Calculated properties

[DFT (r2SCAN)] tetragonal Ba2KPO (space group P4/mmm, #123): average volume per atom = 28.0 Å^3/atom